Calculated properties

Q: What does r2SCAN meta-GGA give for an O atom (bonded to 1 In, 1 Ga and 1 Zn; 2.60 Å from the defect) at an O vacancy holding one H (charge -1; as H on metal; the missing O was bonded to 1 In, 1 Ga and 2 Zn; nearest metals Ga at 1.2 Å, Ga at 1.7 Å, Ga at 2.8 Å, Zn at 3.0 Å and In at 3.3 Å) in amorphous InGaZnO4 generated with a cooling rate of 3 K/ps (remark: such values missed their lab check; a learned potential made the glass; it may ionize in a larger cell; metals trap two of the electrons, and in HSE06 such forms are almost never as stable as charge +1; the sign means little, as η is near 1)?
A: The quadrupole coupling C_Q of ¹⁷O is 4.53 MHz and the field-gradient asymmetry η is 0.99.